AgCu3Zr2 (P3m1, trigonal) / r2SCAN / E_f: 0.2 eV/atom
L10 GaTi / PBEsol / length of lattice vector a: 2.785 Å / length of lattice vector c: 3.922 Å / density: 6.420 g/cm3 / ⟨dNN⟩: 2.779 Å
Al2ClP (P-6m2, hexagonal) / rev-vdW-DF2 / calculated smallest valence-to-conduction band gap at the same k-point: 0.888 eV
As2Ga3Sb (P3m1, trigonal) / r2SCAN+D3(BJ) / volume per atom: 24 Å3/atom
Ca6PAs3 (R-3m) / PBEsol / lowest ω_opt(Γ) (< 0 if imaginary): 37.46 cm-1
CdCs2I6Sn (P4/m, tetragonal), biaxial ε∥ = +0.75%, (100) plane / PBE / directional harmonic mean hole mass ⟨1/mh*⟩⁻¹: 0.328 m₀ / ΔE vs. the undeformed cell: 0.364 meV atom⁻¹ / average in-plane normal stress (+ tensile, − compressive): 0.182 GPa
SrZn2Ge2 (I4/mmm), at 1 GPa / r2SCAN / relative change in volume ΔV/V0: -1.475 %
CuNb (P-6m2, hexagonal) / LDA / volume per atom: 14 Å3/atom
CsH6KO6Sn (R3, rhombohedral), biaxial ε∥ = +2%, (0001) plane / GLLB-SC / calculated VBM–CBM gap: 6.9 eV
KNbO3 (Pm-3m, cubic), biaxial ε∥ = +2%, (001) plane / GW (G₀W₀@LDA) / calculated VBM–CBM gap: 2.4 eV
SrMgVO4 (I4mm), at 15 GPa / PBEsol / electronic density of states near the Fermi level (within about 0.2 eV): 0.300 states/eV per atom / spin polarization near the Fermi level: 81.29 % / maximum site-projected spin moment: 0.702 Bohr magnetons
AgGaOS (Pmm2, orthorhombic), biaxial ε∥ = -3.6%, (010) plane / PBEsol / electronic density of states near the Fermi level (within about 0.2 eV): 0.133 states/eV per atom / ΔE vs. the undeformed cell: 22.76 meV atom⁻¹ / average in-plane normal stress (+ tensile, − compressive): -5.855 GPa
As3B4In3Sb4 (R3m, rhombohedral) / PBEsol / electronic density of states near the Fermi level (within about 0.4 eV): 0.152 states/eV per atom
LiSbO2 (R-3m) / PBE / lowest ω_opt(Γ) (< 0 if imaginary): -206.5 cm-1
HfWO5 (Pm), +1.2% shear strain between [010] and [001] / PBEsol / electron effective mass m*: 0.62 m₀
Sn3Si5C4Ge4 (P3m1), at 5 GPa / r2SCAN / electronic density of states near the Fermi level (within about 0.4 eV): 0.135 states/eV per atom